A neutral Al vacancy in Zr2Al (I4/mcm) (24-atom cell, Al-rich) was studied in GGA-PBEsol (remark: doubtful: it includes the strain energy of another functional's geometry), where its ΔEf equals 2.39 eV.

A freestanding sheet of ordered Ge0.5Si0.5CrTe3 (R3, #146) (2 ML) was studied in LDA, where its net spin moment equals 0.60 μ_B/atom.

A freestanding sheet of Sb2SeTe2 (R3m, #160) (2 ML) was studied in PBE+D3(BJ) (remark: doubtful), where its E_vac − E_VBM equals 4.43 eV.

Within r²SCAN, Ti substituting for Sb (6-fold site) in a sheet of Bi2Sb2S3Te3 (1 in 4) (remark: doubtful) is found to have an E_vac − E_VBM of 5.30 eV.